Computed values

atomic H adsorbed on Mo(110) precovered with 5.3 CH3 per nm², 1.12 nm² cell by rev-vdW-DF2 => shortest bond from adsorbate H to surface Mo 1.89 Å